DFT results

| Crystal | Space group | Functional | Band gap with spin-orbit coupling in r2SCAN [eV] |
|---|---|---|---|
| CaMgS2 | R-3m | r2SCAN with spin-orbit coupling | 3.15 |
| Na2Sr2Th3N6 | R-3m | r2SCAN with spin-orbit coupling | 1.25 |
| ordered In0.3Al0.7Sb | C222 | r2SCAN with spin-orbit coupling | 1.07 |